Simulation summary

a shorted capacitor of polar (Pca21) HfO2 (001) between Mo(110) electrodes, 8 cation planes thick, bcc Mo strained to fit the film, abrupt single-domain model, polarization counted from cubic fluorite, with 1 O added for each outermost cation at its top interface, polarized toward the top interface, planes counted from the interface that the polarization points away from by r2SCAN+rVV10 (remark: not checked against measurements) → local cation–anion polar displacement normal to the interface at cation plane 8 0.27 Å